DFT results

crystal & system & functional & remark & result \\
\hline
amorphous InGaZnO4 & Zn atom (bonded to 4 O; 3.64 Å from the defect) at an O vacancy holding one H (charge -1; as H on metal; the missing O was bonded to 2 Ga and 1 Zn; nearest metals Zn at 1.6 Å, Ga at 1.8 Å, Ga at 1.9 Å, Zn at 3.2 Å and In at 3.3 Å) & LAK on r²SCAN geometries & such values missed their lab check; a learned potential made the glass; it may ionize in a larger cell; metals trap two of the electrons, and in HSE06 such forms are almost never as stable as charge +1; the sign means little, as η is near 1 & ⁶⁷Zn quadrupolar coupling constant C_Q 17.2 MHz \\
amorphous gallium-zinc oxide (1:5 Ga:Zn) & Zn atom (with a share of the trapped electrons; neighbours O at 1.91, 2.05 and 2.37 Å; nearest metal Zn at 2.50 Å; 2.4 Å from the defect) at interstitial H (charge -1; as a hydroxyl; nearest metals Zn at 2.3 Å, Zn at 2.4 Å, Ga at 2.5 Å, Zn at 2.5 Å and Zn at 2.6 Å) & DFT-r2SCAN & such values missed their lab check; a learned potential made the glass; it may ionize in a larger cell; metals trap two of the electrons, and in HSE06 such forms are almost never as stable as charge +1; includes a lasting rearrangement of the glass; the sign means little, as η is near 1 & ⁶⁷Zn quadrupolar coupling constant C_Q -31.3 MHz; quadrupolar asymmetry 0.91 \\
amorphous In-Zn oxide (In:Zn = 1:5) & Zn atom (bonded to 4 O; 3.71 Å from the defect) at an O vacancy (charge 0; the missing O was bonded to 4 Zn; nearest metals Zn at 1.7 Å, Zn at 1.9 Å, Zn at 2.1 Å, Zn at 2.8 Å and Zn at 2.9 Å) & LAK on r²SCAN geometries & such values missed their lab check; a learned potential made the glass; it may ionize in a larger cell; the sign means little, as η is near 1 & ⁶⁷Zn quadrupolar coupling constant C_Q -10.9 MHz \\
amorphous 4:2:3 indium-gallium-zinc oxide & Zn atom (bonded to 4 O; 2.64 Å from the defect) at an O vacancy holding one H (charge +1; as H on metal; the missing O was bonded to 3 In; nearest metals In at 2.0 Å, In at 2.5 Å, Zn at 2.8 Å, In at 2.9 Å and In at 3.3 Å) & LAK on r²SCAN geometries & such values missed their lab check; a learned potential made the glass & ⁶⁷Zn quadrupolar coupling constant C_Q 30.3 MHz \\
amorphous 1:2:1 indium-gallium-zinc oxide & Zn atom (bonded to 4 O; to 5 O without the defect; 3.05 Å from the defect) at interstitial H (charge -1; as a hydroxyl; nearest metals Ga at 2.4 Å, In at 2.5 Å, Ga at 2.8 Å, Ga at 2.9 Å and In at 3.0 Å) & DFT-r2SCAN & such values missed their lab check; a learned potential made the glass; it may ionize in a larger cell; metals trap two of the electrons, and in HSE06 such forms are almost never as stable as charge +1; includes a lasting rearrangement of the glass & ⁶⁷Zn quadrupolar coupling constant C_Q 29.6 MHz; quadrupolar asymmetry 0.85 \\
amorphous indium-zinc oxide (2:1 In:Zn) & Zn atom (bonded to 4 O; to 5 O without the defect; 2.94 Å from the defect) at interstitial H (charge -1; as a hydroxyl; nearest metals Zn at 2.2 Å, In at 2.6 Å, Zn at 2.9 Å, In at 3.1 Å and In at 3.1 Å) & DFT-r2SCAN & such values missed their lab check; a learned potential made the glass; the structure isn't a minimum in HSE06; it may ionize in a larger cell; metals trap two of the electrons, and in HSE06 such forms are almost never as stable as charge +1; includes a lasting rearrangement of the glass & ⁶⁷Zn quadrupolar coupling constant C_Q -13.8 MHz; quadrupolar asymmetry 0.83 \\
amorphous indium-zinc oxide (1:3 In:Zn) & Zn atom (bonded to 4 O; 3.40 Å from the defect) (the higher in coupling of 2 such) at an O vacancy (charge 0; the missing O was bonded to 1 In and 3 Zn; nearest metals Zn at 1.6 Å, Zn at 1.8 Å, In at 1.9 Å, Zn at 3.1 Å and Zn at 3.2 Å) & DFT-r2SCAN & such values missed their lab check; a learned potential made the glass; it may ionize in a larger cell; the sign means little, as η is near 1 & ⁶⁷Zn quadrupolar coupling constant C_Q 16.7 MHz; quadrupolar asymmetry 0.91 \\
amorphous 1:1:4 indium-gallium-zinc oxide & Zn atom (bonded to 4 O at 1.90 to 2.05 Å), non-defective cell, melt-quench realization 4 & r²SCAN with semicore states & such values missed their lab check; a learned potential made the glass & ⁶⁷Zn quadrupolar coupling constant C_Q 19.4 MHz \\
amorphous gallium-zinc oxide (1:1 Ga:Zn) & Zn atom (bonded to 4 O; 3.87 Å from the defect) at interstitial H (charge -1; as a hydroxyl; nearest metals Ga at 2.4 Å, Zn at 2.4 Å, Zn at 2.7 Å, Zn at 3.1 Å and Zn at 3.2 Å) & LAK on r²SCAN geometries & such values missed their lab check; a learned potential made the glass; metals trap two of the electrons, and in HSE06 such forms are almost never as stable as charge +1; includes a lasting rearrangement of the glass; the sign means little, as η is near 1 & ⁶⁷Zn quadrupolar coupling constant C_Q 11.3 MHz \\
amorphous indium-zinc oxide (1:2 In:Zn) & Zn atom (bonded to 4 O; 2.41 Å from the defect) at an O vacancy (charge +2; the missing O was bonded to 1 In and 3 Zn; nearest metals In at 2.3 Å, Zn at 2.4 Å, Zn at 2.5 Å, Zn at 2.7 Å and Zn at 3.3 Å) & HSE06 on r²SCAN geometries & such values missed their lab check; a learned potential made the glass & ⁶⁷Zn quadrupolar coupling constant C_Q 16.4 MHz \\
amorphous 1:3:2 indium-gallium-zinc oxide & Zn atom (bonded to 4 O; 2.54 Å from the defect) at interstitial H (charge -1; as a hydroxyl; nearest metals Zn at 2.5 Å, In at 2.7 Å, Ga at 2.8 Å, In at 2.8 Å and In at 3.0 Å) & LAK on r²SCAN geometries & such values missed their lab check; a learned potential made the glass; metals trap two of the electrons, and in HSE06 such forms are almost never as stable as charge +1; includes a lasting rearrangement of the glass & ⁶⁷Zn quadrupolar coupling constant C_Q -20.5 MHz \\
amorphous In-Ga-Zn oxide (In:Ga:Zn = 2:1:1) & Zn atom (bonded to 4 O; 3.62 Å from the defect) at an O vacancy holding one H (charge +1; as H on metal; the missing O was bonded to 1 In, 1 Ga and 1 Zn; nearest metals Zn at 1.7 Å, In at 2.1 Å, Ga at 2.5 Å, Ga at 3.0 Å and Zn at 3.6 Å) & LAK on r²SCAN geometries & such values missed their lab check; a learned potential made the glass; includes a lasting rearrangement of the glass & ⁶⁷Zn quadrupolar coupling constant C_Q -28.3 MHz \\
amorphous 1:1:2 indium-gallium-zinc oxide & Zn atom (bonded to 4 O; 3.65 Å from the defect) at an O vacancy holding one H (charge +1; as H on metal; the missing O was bonded to 2 In and 2 Zn; nearest metals Zn at 1.8 Å, In at 2.1 Å, In at 2.3 Å, Zn at 2.5 Å and In at 3.1 Å) & HSE06 on r²SCAN geometries & such values missed their lab check; a learned potential made the glass & ⁶⁷Zn quadrupolar coupling constant C_Q -18.6 MHz \\
amorphous gallium-zinc oxide (1:2 Ga:Zn) & Zn atom (bonded to 4 O; 3.46 Å from the defect) at an O vacancy (charge 0; the missing O was bonded to 1 Ga and 3 Zn; nearest metals Zn at 1.5 Å, Ga at 1.7 Å, Zn at 2.0 Å, Zn at 3.1 Å and Zn at 3.2 Å) & HSE06 on r²SCAN geometries & such values missed their lab check; a learned potential made the glass & ⁶⁷Zn quadrupolar coupling constant C_Q 17.9 MHz \\
amorphous In-Ga-Zn oxide (In:Ga:Zn = 2:1:2) & Zn atom (bonded to 4 O; 3.95 Å from the defect) at interstitial H (charge +1; as a hydroxyl; nearest metals Zn at 2.5 Å, Zn at 2.6 Å, In at 2.8 Å, Zn at 2.9 Å and Zn at 3.0 Å) & HSE06 on r²SCAN geometries & such values missed their lab check; a learned potential made the glass & ⁶⁷Zn quadrupolar coupling constant C_Q 22.0 MHz \\
amorphous 3:1:2 indium-gallium-zinc oxide & Zn atom (bonded to 4 O; 3.20 Å from the defect) at interstitial H (charge -1; as a hydroxyl; nearest metals Ga at 2.5 Å, In at 2.8 Å, Zn at 2.8 Å, Zn at 3.2 Å and Ga at 3.3 Å) & HSE06 on r²SCAN geometries & such values missed their lab check; a learned potential made the glass; it may ionize in a larger cell; metals trap two of the electrons, and in HSE06 such forms are almost never as stable as charge +1 & ⁶⁷Zn quadrupolar coupling constant C_Q 11.9 MHz \\